Simulation summary

MoCo8 (I4/mmm), (001) surface, 3.5 Å film | HSE12s | calculated bandgap energy: 0.00 eV
ordered Sr$_{1.5}$Ca$_{0.5}$Zn(110) (P4/mmm, No. 123), 8.2 Å film | PET-OMat-S (machine-learned potential) | surface energy γ: 0.40 J/m2
NiIrY$_2$ (P4/mmm, No. 123), neutral Ir antisite on the Ni site, 32-atom cell, from the pure elements | vdW-DF-cx (remark: doubtful: it includes the strain energy of another functional's geometry) | ΔE$_f$: -0.94 eV
Al$_2$NiMn (P4/mmm, No. 123) | HSE06 | average DOS within approximately ±0.4 eV of the Fermi level: 0.293 states/eV per atom | spin polarisation in the vicinity of the Fermi level: -6.98 % | max. atomic spin moment m$_s$: 3.384 Bohr magnetons
MgB$_2$S$_4$(101) (I4/m, No. 87), 12.3 Å film | PBEsol+D3 (remark: doubtful: it includes the strain energy of another functional's geometry) | surface energy γ: 0.61 J/m2
SnGa$_4$Sb$_2$Se (I-42m, No. 121), As substituting for Sb, 1 in 10 | PBEsol+D3(BJ) (remark: doubtful: it includes the strain energy of another functional's geometry) | substitution energy: -0.37 eV
monoclinic Hf1 S2 Se2 Ta1 (Cm, No. 8), free-standing 2D crystal, 1-layer | r2SCAN+D3(BJ) | formation enthalpy: -1.27 eV per atom
Cs$_2$SiH$_6$ (P-3m1, No. 164), neutral Cs interstitial, 54-atom cell, from the pure elements | WC (remark: doubtful: it includes the strain energy of another functional's geometry) | ΔE$_f$: 3.28 eV